DFT results

W(N(CH3)2)2 adsorbed on W(110)
functional: rev-vdW-DF2
nearest-neighbour distance from adsorbate W to surface W: 2.51 angstrom
shortest N-W distance (adsorbate N, surface W): 2.23 angstrom
internal W-N bond length of the adsorbate: 2.12 angstrom
internal C-N bond length of the adsorbate: 1.48 angstrom